Simulation summary

Task: estimate the LAK on r2SCAN geometries result for an In atom (bonded to 6 O; 3.47 Å from the defect) at interstitial H (charge -1; as H on metal; nearest metals In at 1.8 Å, Ga at 2.3 Å, Ga at 2.9 Å, In at 3.0 Å and Ga at 3.2 Å) in amorphous In-Ga oxide (In:Ga = 1:1) (remark: such values missed their lab check, which had only other elements; a learned potential made the glass; usually not the lowest form at this charge).
Answer: C_Q (e²qQ/h) of ¹¹⁵In -195 MHz

Q: What does rev-vdW-DF2 give for the transition state for diffusion of N into the Rh(111) surface (1.8 N atoms/nm², between its most stable site up to 2.15 Å deep and that 2.15 to 4.3 Å deep)?
A: The vertical offset of N above the highest atoms of the clean substrate is -1.93 Å, the r(N–nearest Rh) is 1.80 Å and the Bader charge of the nitrogen atom is -0.72 e.